Simulation summary

We ran r²SCAN on Zr2TaRh(1 1 0) surface in P4/mmm, #123 (4.6 Å thick film) and found that its mean distance to the nearest neighbour is 2.685 Å, its distance between the film's outermost nuclei is 2.533 Å and its shortest distance between two atoms is 2.662 Å. When sodium aluminum tetrafluoride(1 1 0) surface in Cmcm, #63 (3.5 Å thick film) is calculated with r²SCAN, the mean distance to the nearest neighbour is 1.821 Å, the distance between the film's outermost nuclei is 3.634 Å and the shortest distance between two atoms is 1.682 Å. We ran r²SCAN on LaTl5Te4(0 1 0) surface in C2/m, #12 (4.6 Å thick film) and found that its mean distance to the nearest neighbour is 3.134 Å, its distance between the film's outermost nuclei is 3.800 Å and its shortest distance between two atoms is 3.069 Å. When chalcopyrite lithium aluminum ditelluride(1 1 0) surface (6.7 Å thick film) is calculated with HSE, the mean distance to the nearest neighbour is 2.586 Å, the distance between the film's outermost nuclei is 5.132 Å and the shortest distance between two atoms is 2.465 Å.